[r2SCAN] Cs1 Mn2 P2 (No. 139), alternating spin-up and spin-down (110) planes: net spin moment = 0.00 μB per atom
[GFN1-xTB (tight binding)] titanium nitride, +0.75% (001) biaxial strain (remark: without LO-TO splitting): maximum zone-center phonon frequency (no LO-TO splitting) = 305 cm⁻¹
[PBEsol] C1 Ge2 N4 (No. 41), cell parameters taken from Si₂CN₄ (remark: doubtful): avg. NN distance at the Ge site (4 neighbors) = 1.831 Å
[revPBE] Bi1 K1 O6 Ti2 (No. 225), at a pressure of 6 GPa (remark: doubtful): hole effective mass m_h* harmonically averaged over directions = 1.361 m₀
[HSE06] Mo3 S6 Se2 Ti1, nanosheet, ε_biax = +1% in plane (remark: doubtful: the step to a band edge, which was taken from another method's bands, may not hold here): IP = 6.17 eV
[HSEsol] Cr1 Mg2 O8 S1 (No. 38): theoretical smallest valence-to-conduction band gap at the same k-point = 3.809 eV
[LDA] Mo1 Te4 Ti1 (No. 187), -3% (0001) biaxial strain: average DOS within approximately ±0.2 eV of the Fermi level = 0.413 states/eV per atom
[PBE] Cs2 F6 In1 Li1 (No. 225): volume = 17.4 Å^3/atom